Ga₃Au₃S₂Se₄, freestanding sheet by DFT-PBE (remark: doubtful: it includes the strain energy of another functional's geometry) -> formation enthalpy -0.13 eV/atom
Li₂N₃ (space group C2/m, No. 12) by PBE+D3(BJ) -> formation enthalpy 0.16 eV/atom
AgScTe₂ (space group R3m, No. 160) by DFT (LDA) (remark: doubtful: it includes the strain energy of another functional's geometry) -> formation enthalpy -0.76 eV/atom
NiPd₃GeSi₃ (space group Pm, No. 6) by SevenNet-l3i5 (machine-learned potential) -> formation enthalpy -0.49 eV/atom
MgSnO₂ (space group P4/nmm, No. 129) by DFT (LDA) -> formation enthalpy -2.10 eV/atom
SnHfO₄ (space group Pnc2, No. 30) by DFT-PBEsol -> formation enthalpy -2.69 eV/atom
FeMnTa (space group Amm2, No. 38) by PET-OMat-S (machine-learned potential) -> formation enthalpy -0.25 eV/atom
Co₆Er₂Sr₄O₁₃ (space group Fmmm, No. 69) by PBE+U -> formation enthalpy -2.35 eV/atom
Ag₄Au (space group R3̄m, No. 166) by SCAN (remark: doubtful: it includes the strain energy of another functional's geometry) -> formation enthalpy -0.03 eV/atom
Cs2Pb2Cl3Br3 (space group P-4m2) by PET-MAD-S 1.6 (machine-learned potential) -> formation enthalpy -1.69 eV/atom
MoWNb₂S₈ (space group Cm, No. 8) by PBE+D3(BJ) -> formation enthalpy -1.06 eV/atom
ordered Mg₀.₇₅Zn₀.₂₅S (space group P4/mmm, No. 123) by MACE-MPA-0 (machine-learned potential) -> formation enthalpy -1.19 eV/atom